According to rev-vdW-DF2, the reaction Cu(cyclo[CCHCHCHCH])* → Cu* + cyclo[CCHCHCHCH]* on Al/Cu-terminated θ-CuAl2(101) has a Cu-C bond length in the transition state (breaking bond) of 2.81 angstrom, an imaginary frequency of the transition state (magnitude, rigid slab) of 55 cm-1, a net charge on the adsorbate at the saddle point (Bader partitioning) of -2.08 e and a zero-point energy correction to the forward activation energy of -0.04 eV.